{"compound": "Hf5GaSb3", "space_group": "P63/mcm, no. 193", "method": "r²SCAN", "net magnetic moment [μB per atom]": 0.00}
{"compound": "Rb2AgTaS4", "space_group": "Fddd", "method": "a fit to the RPA's screening (on r²SCAN's bands)", "inverse range of the screening [Å⁻¹]": 1.21}
{"compound": "Ba9Ca17MnO27", "space_group": "P3m1, no. 156", "method": "r²SCAN0", "formation energy [eV per atom]": -2.92}
{"compound": "ZnAuB4C16N16", "space_group": "C2/m, no. 12", "method": "r²SCAN+rVV10", "net magnetic moment [μB per atom]": 0.00}
{"compound": "Mg8NbPd40Sb7", "space_group": "I4/mmm, no. 139", "method": "r²SCAN", "net magnetic moment [μB per atom]": 0.00}
{"compound": "LiMg2Ag2(1 0 3) surface", "space_group": "I4/mmm, no. 139", "method": "r²SCAN", "work function [eV]": 3.55}
{"compound": "bismuth oxysulphide", "space_group": "Pnnm, no. 58", "system": "zirconium dopant on a bismuth site", "method": "a hydrogen-like model (on r²SCAN's band mass)", "remark": "a hydrogen-like estimate", "defect's donor level, below the conduction-band bottom [eV]": 0.00}
{"compound": "FeRu16Si15", "space_group": "Fm-3m", "method": "r²SCAN", "volume [Å³ per atom]": 12.4}
{"compound": "Y2CuSb4", "space_group": "P-4m2, no. 115", "method": "r²SCAN+rVV10", "net magnetic moment [μB per atom]": 0.00}
{"compound": "Rb2PdSe2", "space_group": "Immm, no. 71", "method": "HSE", "calculated least direct gap [eV]": 2.44, "calculated band gap with spin-orbit coupling [eV]": 1.78}
{"compound": "Rb2Sn3O7", "space_group": "P-1, no. 2", "method": "r²SCAN", "volume [Å³ per atom]": 17.1}
{"compound": "magnesium tetraboride(2 1 0) surface", "space_group": "Pnma, no. 62", "method": "the study of adsorption in HSE06 (starting from r²SCAN's structures)", "adsorption energy of O by HSE06 [eV]": -1.89, "adsorption energy of S by HSE06 [eV]": -1.60, "adsorption energy of O less that of S by HSE06 [eV]": -0.29}